Computed values

KSrF4 (space group I41/amd)
functional: r2SCAN
interband ε2 (3 eV): 0.00
interband ε2 (5 eV): 0.00

BaPt(BO3)2 (space group R-3)
functional: r2SCAN
electron density of states mass: 4.7 m_e
effective density of conduction states at 300 K: 2.6e+20 per cm³
distance to the next conduction band: 0.53 eV
hole mass: 2.5 m_e
hole density of states mass: 6.9 m_e
effective density of valence states at 300 K: 4.5e+20 per cm³

La4P3Cl (space group Cmmm)
functional: r²SCAN+rVV10
electrons per atom (filled shells, Cl 3p): 5.3
band centre from the Fermi level (filled shells, Cl 3p): -6.85 eV

Th4AmO10 (space group I4/mmm)
functional: HSE06
calculated least direct gap: 2.22 eV

Lu3Ru2Cu (space group P4/mmm)
functional: r2SCAN
colour CIELAB (L*): 75
colour CIELAB (a*): -4
colour CIELAB (b*): 3
colour CIELAB (C*): 5

BiOF (space group P21/c)
functional: r2SCAN
hole mass (along b): 1.7 m_e
hole mass (at 13° from a): 2.2 m_e
hole mass (at 13° from the normal to the ab plane): 5.1 m_e

CaLaCu2Si2 (space group P-3m1)
functional: r2SCAN
shear modulus: 45.4 GPa
Young's modulus: 113 GPa
Poisson ratio: 0.25
density: 4.84 g/cm³
hydrostatic bulk modulus: 72.4 GPa
universal anisotropy index: 0.26

AgCuZnSiTe4 (space group I-4)
functional: r²SCAN+rVV10 shifted to the HSE06 gap
calculated onset above band gap: 0.06 eV
onset of direct absorption at 10 per μm: 1.83 eV
direct absorption at 589 nm: 14 per μm
efficiency of an ideal solar cell 0.5 μm thick by direct absorption: 28.8 %

CaNi2Sn (space group Pmma)
functional: r2SCAN
mean Bader charge (Ca): 1.34 e
mean Bader charge (Ni): -0.42 e
mean Bader charge (Sn): -0.50 e

Y2Ru3Ga (space group R-3m)
functional: r2SCAN
width of hyperbolic range: 0.00 eV
mean interband ε2 from 800 to 2500 nm: 53

RuIr2 (space group Immm)
functional: r2SCAN
interband ε2 (0.5 eV): 99
interband ε2 (0.75 eV): 54
interband ε2 (1 eV): 52
interband ε2 (1.25 eV): 46
interband ε2 (1.5 eV): 45
interband ε2 (2 eV): 41

Ag2FeO4 (space group Fddd)
functional: r²SCAN+U
bulk modulus: 88 GPa